Calculated properties

With GGA-PBEsol, we obtain for a neutral C vacancy defect (next to 3 Mo and 3 Ta) in Ta3MoC2 in P3m1, no. 156 (relative to the pure elements, supercell of 24 atoms) a formation energy of 2.69 eV.